Calculated properties

formula & symmetry & case & functional & remark & result \\
\hline
YLiO$_{2}$ (yttrium lithium oxide) & P6$_{3}$/mmc, hexagonal & - & MACE-MPA-0 (machine-learned potential) & - & shear modulus (Hill average) 23.02 GPa; Young's modulus (Hill average) 63.75 GPa; elastic constant C11 168.0 GPa; elastic constant C12 50.94 GPa; elastic constant C13 44.82 GPa; elastic constant C33 218.2 GPa \\
CrP$_{2}$ (chromium phosphide) & P-6m2, hexagonal & - & r2SCAN meta-GGA & - & shear modulus (Hill average) 81.39 GPa; Young's modulus (Hill average) 206.2 GPa; elastic constant C11 189.0 GPa; elastic constant C12 94.36 GPa; elastic constant C13 90.48 GPa \\
CaNiAl$_{4}$Ge$_{2}$ (calcium nickel aluminum germanide) & R-3m, rhombohedral & - & PET-OMat-S (machine-learned potential) & - & shear modulus (Hill average) 37.02 GPa; Young's modulus (Hill average) 93.77 GPa; elastic constant C11 121.9 GPa; elastic constant C12 44.21 GPa; elastic constant C13 42.23 GPa; elastic constant C33 103.3 GPa \\
Ga$_{6}$P$_{3}$AsSb$_{2}$ & P3m1, trigonal & - & PET-MAD-S 1.6 (machine-learned potential) & - & shear modulus (Hill average) 40.33 GPa; Young's modulus (Hill average) 100.0 GPa; elastic constant C11 121.3 GPa; elastic constant C12 36.80 GPa; elastic constant C13 30.32 GPa; elastic constant C33 140.3 GPa \\
HfCrRuAl intermetallic & F-43m, cubic & - & DFT (PBEsol) & - & shear modulus (Hill average) 100.6 GPa; Young's modulus (Hill average) 254.1 GPa; elastic constant C11 288.0 GPa; elastic constant C12 123.9 GPa; elastic constant C44 115.3 GPa; largest spin moment on one atom 2.754 μB \\
FeSi$_{2}$C$_{6}$P$_{6}$ & P-31m, trigonal & - & r2SCAN+rVV10 & - & shear modulus (Hill average) 18.99 GPa; Young's modulus (Hill average) 48.50 GPa; Poisson's ratio (Hill average) 0.277; longitudinal speed of sound in a polycrystal 5.169 km/s; transverse speed of sound in a polycrystal 2.871 km/s; elastic Debye temperature 364.8 K \\
Mn2Ti3GaS8 & R-3m & - & MACE-MPA-0 (machine-learned potential) & not the ground state & shear modulus (Hill average) 31.63 GPa; Young's modulus (Hill average) 84.25 GPa; elastic constant C11 125.3 GPa; elastic constant C12 55.75 GPa; elastic constant C13 61.15 GPa; elastic constant C33 149.1 GPa \\
H$_{2}$Zn$_{2}$O$_{3}$ & P-3m1, trigonal & - & rev-vdW-DF2 & - & shear modulus (Hill average) 29.42 GPa; Young's modulus (Hill average) 77.13 GPa; elastic constant C11 168.2 GPa; elastic constant C12 80.30 GPa; elastic constant C13 21.71 GPa \\
HgLi$_{2}$SiS$_{2}$Se$_{2}$ & Aem2, orthorhombic & - & PET-OMat-S (machine-learned potential) & - & shear modulus (Hill average) 15.40 GPa; Young's modulus (Hill average) 40.08 GPa; highest zone-centre vibration of the computed cell 517.0 cm⁻¹; energy relative to the Fmm2 order 3.743 meV/atom; Poisson's ratio (Hill average) 0.301; longitudinal speed of sound in a polycrystal 3.609 km/s \\
MoIrAu intermetallic & P2$_{1}$/m, monoclinic & - & MACE-MPA-0 (machine-learned potential) & - & shear modulus (Hill average) 79.30 GPa; Young's modulus (Hill average) 215.4 GPa; Poisson's ratio (Hill average) 0.358; longitudinal speed of sound in a polycrystal 4.574 km/s; transverse speed of sound in a polycrystal 2.152 km/s; elastic Debye temperature 288.1 K \\
GaBSb$_{2}$ & P-4m2, tetragonal & - & r2SCAN meta-GGA & - & shear modulus (Hill average) 51.00 GPa; Young's modulus (Hill average) 124.0 GPa; elastic constant C11 146.1 GPa; elastic constant C12 22.38 GPa; elastic constant C13 45.59 GPa; elastic constant C33 134.3 GPa \\
Ti2CrRuN4 & P-6m2 & - & SevenNet-l3i5 (machine-learned potential) & - & shear modulus (Hill average) 58.26 GPa; Young's modulus (Hill average) 162.9 GPa; elastic constant C11 383.2 GPa; elastic constant C12 210.0 GPa; elastic constant C13 153.0 GPa; elastic constant C33 627.2 GPa \\
Cu2Sn2P3Sb & C2 & - & MACE-MPA-0 (machine-learned potential) & - & shear modulus (Hill average) 18.79 GPa; Young's modulus (Hill average) 50.55 GPa; Poisson's ratio (Hill average) 0.346; longitudinal speed of sound in a polycrystal 3.956 km/s; transverse speed of sound in a polycrystal 1.922 km/s; elastic Debye temperature 224.0 K \\
Cr$_{4}$CoGaS$_{8}$ (chromium cobalt gallium sulfide) & F-43m, cubic & - & MACE-MPA-0 (machine-learned potential) & - & shear modulus (Hill average) 35.07 GPa; Young's modulus (Hill average) 88.08 GPa; elastic constant C11 101.7 GPa; elastic constant C12 39.29 GPa; elastic constant C44 37.94 GPa; Poisson's ratio (Hill average) 0.256 \\
Mg3Y4Sn & R-3m & - & PET-OMAD-S (machine-learned potential) & - & shear modulus (Hill average) 22.24 GPa; Young's modulus (Hill average) 57.52 GPa; elastic constant C11 92.33 GPa; elastic constant C12 29.79 GPa; elastic constant C13 16.07 GPa; elastic constant C33 107.9 GPa \\
Nb$_{2}$WTaSi$_{4}$As$_{4}$ & I4mm, tetragonal & on the lattice of TaWNb2Si4P4 & PET-OMat-S (machine-learned potential) & - & shear modulus (Hill average) 119.3 GPa; Young's modulus (Hill average) 302.1 GPa; elastic constant C11 430.9 GPa; elastic constant C12 60.27 GPa; elastic constant C13 141.2 GPa; elastic constant C33 394.6 GPa \\